At the DFT-LDA level, Na2Al2SiAs [P4mm, No. 99] (remark: doubtful) shows a density of states within about 0.2 eV of the Fermi level of 0.289 states/eV per atom. According to LAK, Heusler TiCo2Sn [Fm-3m, No. 225] (remark: doubtful) has a density of states within about 0.2 eV of the Fermi level of 0.185 states/eV per atom. According to GGA-PBEsol, Re3B [Cmcm, No. 63] (uniaxial [100] strain of -0.8%) has a density of states within about 0.2 eV of the Fermi level of 0.554 states/eV per atom. At the GGA-PBEsol level, ZrZnP [P-62m, No. 189] (uniaxially strained by +2.4% along [0001], zero transverse strain) shows a density of states within about 0.2 eV of the Fermi level of 0.557 states/eV per atom, an energy relative to the unstrained cell of 5.615 meV/atom and a uniaxial stress, positive in tension of 4.359 GPa. According to GGA-PBE, SrAl2PbO6 [P4/mmm] (remark: doubtful: the average over energy may be far from the value at the Fermi level itself, and can even change the other way) has a density of states within about 0.2 eV of the Fermi level of 0.665 states/eV per atom. According to GGA-PBEsol, tin [Ia-3, No. 206] (remark: doubtful) has a density of states within about 0.2 eV of the Fermi level of 0.327 states/eV per atom. According to r2SCAN meta-GGA, TaNb4CN4 [Amm2, No. 38] (at 4 GPa) has a density of states within about 0.2 eV of the Fermi level of 0.305 states/eV per atom. According to PBE+D3(BJ), tungsten diarsenide [I4/mmm, No. 139] has a density of states within about 0.2 eV of the Fermi level of 0.629 states/eV per atom and a mean Fermi velocity of 5.828 10⁵ m/s. At the RPBE level, B2 CoHf [Pm-3m, No. 221] shows a density of states within about 0.2 eV of the Fermi level of 0.663 states/eV per atom, a mean Fermi velocity of 4.093 10⁵ m/s, a spin polarisation near the Fermi level of 24.24 % and a largest spin moment on one atom of 1.020 μB. According to DFT-LDA, titanium monosilicide [Cmmm, No. 65] (uniaxial [100] strain of +1%) has a density of states within about 0.2 eV of the Fermi level of 0.516 states/eV per atom, an energy relative to the unstrained cell of 0.372 meV/atom and a uniaxial stress, positive in tension of 1.301 GPa. According to r²SCAN+SOC, WMo [R-3m] (remark: doubtful: the k-mesh, or the interpolation on it, may be too coarse) has a density of states within about 0.2 eV of the Fermi level of 0.695 states/eV per atom and a mean Fermi velocity of 6.712 10⁵ m/s. At the GGA-PBEsol level, In3AlN3Sb [Pmm2, No. 25] (+1.2% [100]/[001] shear strain) shows a density of states within about 0.2 eV of the Fermi level of 0.160 states/eV per atom, an energy relative to the unstrained cell of 0.381 meV/atom and a shear stress of 0.565 GPa. At the PBE+D3(BJ) level, Fe4SeTe3 [P4mm, No. 99] (uniaxial [100] strain of -1.5%) shows a density of states within about 0.2 eV of the Fermi level of 0.661 states/eV per atom, a spin polarisation near the Fermi level of 19.38 %, a largest spin moment on one atom of 2.027 μB, an energy relative to the unstrained cell of 0.803 meV/atom and a uniaxial stress, positive in tension of -0.869 GPa. At the GGA-PBEsol level, ZrTiSiGe [Pm] (at 12 GPa) shows a density of states within about 0.2 eV of the Fermi level of 0.481 states/eV per atom. According to DFT-LDA, Mo2PS2 [R-3m, No. 166] (at 4.5 GPa) has a density of states within about 0.2 eV of the Fermi level of 0.646 states/eV per atom. At the GGA-PBE level, MgGa2As2 [R-3m] shows a density of states within about 0.2 eV of the Fermi level of 0.095 states/eV per atom. At the LAK level, AlNbRu6 [P4/mmm, No. 123] (+3.6% biaxial (001) strain at constant perpendicular cell length) shows a density of states within about 0.2 eV of the Fermi level of 1.392 states/eV per atom. According to r²SCAN+rVV10, MgCdO2 [P4/mmm, No. 123] (remark: doubtful) has a density of states within about 0.2 eV of the Fermi level of 0.018 states/eV per atom. According to GGA-PBEsol, PtCuAl [I4mm, No. 107] (at 3 GPa) has a density of states within about 0.2 eV of the Fermi level of 0.359 states/eV per atom and a mean Fermi velocity of 8.335 10⁵ m/s. At the GGA-PBEsol level, Ni2GeSi [P2_1/m, No. 11] (uniaxially strained by +2.4% along [100], zero transverse strain) shows a density of states within about 0.2 eV of the Fermi level of 0.298 states/eV per atom and a uniaxial stress, positive in tension of 6.229 GPa. According to DFT-LDA, Pd2CoNiGe2 [P-6m2] has a density of states within about 0.2 eV of the Fermi level of 0.594 states/eV per atom. According to revPBE, O3-lithium nickel oxide has a density of states within about 0.2 eV of the Fermi level of 0.612 states/eV per atom, a mean Fermi velocity of 1.577 10⁵ m/s, a spin polarisation near the Fermi level of 100 % and a largest spin moment on one atom of 0.787 μB. According to GGA-PBEsol, ε-tantalum nitride [P-62m, No. 189] (+0.75% isotropic strain within the (10-10) plane) has a density of states within about 0.2 eV of the Fermi level of 0.098 states/eV per atom, an energy relative to the unstrained cell of 2.634 meV/atom and a mean in-plane stress, positive in tension of 4.939 GPa. According to DFT-LDA, half-Heusler NbCoSb (remark: doubtful: the average over energy may be far from the value at the Fermi level itself, and can even change the other way) has a density of states within about 0.2 eV of the Fermi level of 1.491 states/eV per atom. At the rev-vdW-DF2 level, NbMoN2 [P-6m2, No. 187] (at 5 GPa) shows a density of states within about 0.2 eV of the Fermi level of 0.390 states/eV per atom. According to GGA-PBEsol, FeCo2 [P-3m1, No. 164] has a density of states within about 0.2 eV of the Fermi level of 1.097 states/eV per atom, a mean Fermi velocity of 2.890 10⁵ m/s, a spin polarisation near the Fermi level of -47.04 % and a largest spin moment on one atom of 2.261 μB. According to GGA-PBE, TiCoAl2 [Fm-3m, No. 225] has a density of states within about 0.2 eV of the Fermi level of 0.964 states/eV per atom, a mean Fermi velocity of 1.967 10⁵ m/s, a spin polarisation near the Fermi level of 71.83 % and a largest spin moment on one atom of 0.651 μB. According to DFT-LDA, AgAl [P-6m2, No. 187] has a density of states within about 0.2 eV of the Fermi level of 0.263 states/eV per atom and a mean Fermi velocity of 9.805 10⁵ m/s. At the DFT-LDA level, YIn3N4 [Pm-3m, No. 221] (remark: doubtful) shows a density of states within about 0.2 eV of the Fermi level of 0.018 states/eV per atom. At the r²SCAN+D3(BJ) level, NaGaSeTe [P6_3mc, No. 186] shows a density of states within about 0.2 eV of the Fermi level of 0.948 states/eV per atom. At the rev-vdW-DF2 level, iron telluride [P4/nmm, No. 129] (in the FeSe lattice) shows a density of states within about 0.2 eV of the Fermi level of 0.690 states/eV per atom, a mean Fermi velocity of 3.388 10⁵ m/s, a spin polarisation near the Fermi level of -4.30 %, a largest spin moment on one atom of 1.884 μB, a Drude plasma energy (mean over directions) of 4.194 eV and a Drude plasma energy (in the basal plane) of 4.107 eV. According to GGA-PBE, MgCu2S2Se [P3m1, No. 156] has a density of states within about 0.2 eV of the Fermi level of 0.788 states/eV per atom.